First-principles data

We ran PBEsol on rock-salt CaO (space group Fm-3m) (+3% uniaxial strain along [001], other dimensions held) and found that its strain-induced change in total energy is 7.551 meV atom⁻¹ and its longitudinal stress in uniaxial tension (+) or compression (−) is 5.665 GPa.

When InGaN2 (space group P3m1) (+2.4% biaxial strain in the (0001) plane, other dimensions held) is calculated with PBEsol, the strain-induced change in total energy is 15.00 meV atom⁻¹ and the mean in-plane stress σ_∥ (positive = tensile) is 7.698 GPa.

We ran PET-OMAD-S (machine-learned potential) on AlB2-type HfB2 (space group P6/mmm) (-2.4% uniaxial strain along [0001]) and found that its strain-induced change in total energy is 5.782 meV atom⁻¹ and its longitudinal stress in uniaxial tension (+) or compression (−) is -7.922 GPa.

We ran PBEsol on chalcopyrite NaPN2 (space group #122) (+4.5% equibiaxial strain in (001), other strain components zero) and found that its strain-induced change in total energy is 40.14 meV atom⁻¹ and its mean in-plane stress σ_∥ (positive = tensile) is 12.06 GPa.

When ceria (CeO2) ((001) in-plane biaxial strain of -0.75%) is calculated with WC, the strain-induced change in total energy is 1.992 meV atom⁻¹ and the mean in-plane stress σ_∥ (positive = tensile) is -3.047 GPa.

When NaInSe2 (space group #166) ((0001) in-plane biaxial strain of +1.2%) is calculated with PBE, the strain-induced change in total energy is 2.083 meV atom⁻¹ and the mean in-plane stress σ_∥ (positive = tensile) is 1.083 GPa.

We ran PET-OMat-S (machine-learned potential) on wurtzite CdS (+1.5% equibiaxial strain in (0001), other strain components zero) and found that its strain-induced change in total energy is 4.351 meV atom⁻¹ and its mean in-plane stress σ_∥ (positive = tensile) is 1.722 GPa.

We ran PBE+D3 on MgO ((110) in-plane biaxial strain of -1%) (remark: doubtful) and found that its strain-induced change in total energy is 2.240 meV atom⁻¹ and its mean in-plane stress σ_∥ (positive = tensile) is -3.916 GPa.

We ran PET-OMat-S (machine-learned potential) on rock-salt SrO (space group Fm-3m) (-3% biaxial strain in the (001) plane, other dimensions held) and found that its strain-induced change in total energy is 22.96 meV atom⁻¹ and its mean in-plane stress σ_∥ (positive = tensile) is -7.625 GPa.

When Sr2NH (space group #166) (+2.4% [11-20] uniaxial strain, lateral dimensions fixed) is calculated with PBE+D4, the strain-induced change in total energy is 3.401 meV atom⁻¹ and the longitudinal stress in uniaxial tension (+) or compression (−) is 2.392 GPa.

When SnSi5 (space group #119) ((001) in-plane biaxial strain of -3%) is calculated with LAK, the strain-induced change in total energy is 22.12 meV atom⁻¹ and the mean in-plane stress σ_∥ (positive = tensile) is -5.372 GPa.

When fluorite-type PtAl2 ((110) in-plane biaxial strain of +2.4%) is calculated with EAM (force field), the strain-induced change in total energy is -6.305 meV atom⁻¹ and the mean in-plane stress σ_∥ (positive = tensile) is -2.640 GPa.

We ran WC on layered LiCoO2 (space group #166) ((10-10) in-plane biaxial strain of -1%) and found that its strain-induced change in total energy is 1.617 meV atom⁻¹ and its mean in-plane stress σ_∥ (positive = tensile) is -3.268 GPa.

When alpha-Mg3Sb2 (+3% equibiaxial strain in (0001), other strain components zero) is calculated with SevenNet-l3i5+D3(BJ) (machine-learned potential), the strain-induced change in total energy is 14.34 meV atom⁻¹ and the mean in-plane stress σ_∥ (positive = tensile) is 2.781 GPa.

We ran PET-MAD-S 1.6 (machine-learned potential) on NaCl-type CaSe ((001) in-plane biaxial strain of -2%) and found that its strain-induced change in total energy is 8.818 meV atom⁻¹ and its mean in-plane stress σ_∥ (positive = tensile) is -2.830 GPa.

We ran PBEsol on LiF (+1% [001] uniaxial strain) and found that its strain-induced change in total energy is 0.137 meV atom⁻¹ and its longitudinal stress in uniaxial tension (+) or compression (−) is 1.032 GPa.

We ran PBEsol on wurtzite ZnTe (space group P63mc) (+1.6% uniaxial strain along [0001]) and found that its strain-induced change in total energy is 1.728 meV atom⁻¹ and its longitudinal stress in uniaxial tension (+) or compression (−) is 1.406 GPa.

We ran r2SCAN+SOC on LaAuGe (space group #186) ((0001) in-plane biaxial strain of -1.5%) and found that its strain-induced change in total energy is 5.166 meV atom⁻¹ and its mean in-plane stress σ_∥ (positive = tensile) is -2.485 GPa.

When B2NP (space group #122) (+1.5% equibiaxial strain in (110), other strain components zero) is calculated with GFN1-xTB (tight binding), the strain-induced change in total energy is 7.417 meV atom⁻¹ and the mean in-plane stress σ_∥ (positive = tensile) is 8.829 GPa.

We ran PET-OMat-S (machine-learned potential) on Y2C (space group R-3m) (+3% uniaxial strain along [0001], other dimensions held) and found that its strain-induced change in total energy is 5.005 meV atom⁻¹ and its longitudinal stress in uniaxial tension (+) or compression (−) is 2.259 GPa.

We ran AM05 on ordered In0.5Al0.5N (space group #156) ((0001) in-plane biaxial strain of +1.6%) and found that its strain-induced change in total energy is 6.063 meV atom⁻¹ and its mean in-plane stress σ_∥ (positive = tensile) is 4.557 GPa.

When ordered Mg0.5Zn0.5O (space group #187) (-2% [1-100] uniaxial strain) is calculated with rigid-ion Morse (force field), the strain-induced change in total energy is 0.714 meV atom⁻¹ and the longitudinal stress in uniaxial tension (+) or compression (−) is -0.973 GPa.

We ran MACE-MPA-0 (machine-learned potential) on cubic antiperovskite Ca3NSb (+3.6% [001] uniaxial strain) and found that its strain-induced change in total energy is 8.293 meV atom⁻¹ and its longitudinal stress in uniaxial tension (+) or compression (−) is 3.099 GPa.

When GaAs ((001) in-plane biaxial strain of +2.4%) is calculated with r²SCAN, the strain-induced change in total energy is 9.641 meV atom⁻¹ and the mean in-plane stress σ_∥ (positive = tensile) is 2.746 GPa.